DFT results

Sr2PdCd (P4/mmm, No. 123) | OFR2 | ΔEf: -0.38 eV/atom